DFT results

Within rev-vdW-DF2, adsorbed WOF4 on tetragonal WSi2(112) (Si termination, Si precoverage 14.5 nm⁻²) (lateral cell area: 1.24 nm²) (remark: an adsorbed state may be short-lived; the search may have missed a lower arrangement of the layer) is found to have a minimum bond length from adsorbed-species tungsten to surface silicon of 3.05 Å, a largest W-F bond length inside the adsorbate of 1.89 Å and a r(W–O) within the adsorbate of 1.70 Å.